According to r²SCAN molecular dynamics, the recoil ejection of N from the surface of uncovered TiN(100) substrate (kick 25° from the outward normal at a random open azimuth to the N atom, which has 5 N-Ti bonds to the surface and is outermost, 0.71 nm² cell at 0 K, one trajectory after a recoil of 11.89 eV) has a rise of the N (at 5.01 fs) of 0.57 Å, a rise of the N (at 9.64 fs) of 1.06 Å, a rise of the N (at 14.8 fs) of 1.53 Å, a rise of the N (at 21.84 fs) of 2.07 Å, a rise of the N (at 30.16 fs) of 2.55 Å and a rise of the N (at 41.08 fs) of 3.06 Å.